Compound, Space group, System, Method, Remark, Substitution energy E_sub [eV]
rhombohedral La₃Y₅S₈, "R3̄m, #166", "Se_S defect (next to 2 La and 4 Y), 1 out of 16", r²SCAN, -, 0.52
AlB2-type niobium diboride, "P6/mmm, #191", "Au_Nb defect, 1 out of 8", WC, doubtful: it includes the strain energy of another functional's geometry, 5.78
Pt, I4/mmm, "Y substituting for Pt, 1 in 36", MS-PBEl, doubtful: it includes the strain energy of another functional's geometry, -3.20
Ag2HgSiS2Se2, Fmm2, "Te substituting for S, 1 in 8", DFT-LDA, doubtful: it includes the strain energy of another functional's geometry, 0.95
Ni3In, P63/mmc, "W substituting for Ni, 1 in 18", r²SCAN, doubtful: it includes the strain energy of another functional's geometry, 1.04
KNa4CuO2Se, P4/mmm, "Sb substituting for Se, 1 in 4", DFT-LDA, doubtful: it includes the strain energy of another functional's geometry, 2.94
orthorhombic V₁₂Al₃Ge, "Pmmm, #47", "Ga_Al defect (site 2 of 2), 1 out of 6", MACE-MPA-0 (machine-learned potential), -, -0.19
rhombohedral Sr₂Pt₆BSb, "R3̄m, #166", "C_B defect, 1 out of 4", r²SCAN, -, 1.91
monoclinic BaLa₂SnO₆, "P2₁/c, #14", "Pb_Sn defect, 1 out of 4", r²SCAN, -, 2.67
triclinic Sc₄STe₅, "P1̄, #2", "Se_Te defect (site 1 of 3), 1 out of 15", WC, doubtful: it includes the strain energy of another functional's geometry, -0.82
hexagonal Pt₃B, "P6₃22, #182", "S_B defect, 1 out of 6", r²SCAN, doubtful, 1.78
monoclinic SrCa₅Se₆, "C2/m, #12", "As_Se defect (site 1 of 2), 1 out of 18", MACE-MPA-0 (machine-learned potential), -, 2.02
MgY2Rh4P3, C222, "Lu substituting for Y, 1 in 6", HSE, -, 0.25
orthorhombic WMoSeTe₃, "Pmm2, #25", "Br_Te defect (site 1 of 3), 1 out of 12", vdW-DF2, -, 0.25
monoclinic BiSbAs₂, "Pm, #6", "Si_As defect (next to 2 Bi and 4 Sb), 1 out of 16", PET-OMAD-S (machine-learned potential), -, 0.62
tetragonal AgIn₃As₂Te₂, "P4̄m2, #115", "Tl_In defect (next to 2 As and 2 Te), 1 out of 12", PET-OMat-S (machine-learned potential), -, 0.68
rhombohedral barium bismuthate, -, "Na_Bi defect (site 2 of 2), 1 out of 8", r²SCAN+D3(BJ), -, -0.22
Sr2Zn4AlSn3, P-4m2, "La substituting for Sr, 1 in 8", PET-OMat-S (machine-learned potential), -, -0.33
Ir3Zn, I4/mmm, "Cd substituting for Zn, 1 in 8", optB88-vdW, doubtful: it includes the strain energy of another functional's geometry, 1.34
rhombohedral In₄GaAlN₆, "R3, #146", "O_N defect (next to 4 In), 1 out of 12", r²SCAN+rVV10, -, -2.09
monoclinic In₂GeGa₂Te₅, "Cm, #8", "Al_Ga defect (site 2 of 2), 1 out of 6", r²SCAN, -, -0.18
tetragonal MnFeCo₂, "P4/mmm, #123", "Ru_Fe defect, 1 out of 8", r²SCAN+rVV10, doubtful: it includes the strain energy of another functional's geometry, 0.57
tetragonal Pb₃S₂Se, "P4/mmm, #123", "Sn_Pb defect (next to 5 S and 1 Se), 1 out of 12", DFT-LDA, doubtful: it includes the strain energy of another functional's geometry, 0.33
pyrite-type PdN2, Pa-3, "H substituting for N, 1 in 32", HSE, doubtful: it includes the strain energy of another functional's geometry, 0.58